Na2SrCaMg2Si2N6 (C2) by GGA-PBEsol -> volume 12.6 Å³/atom
SrLa2TiO6 (R-3) by HSE06 hybrid DFT -> bulk modulus 109 GPa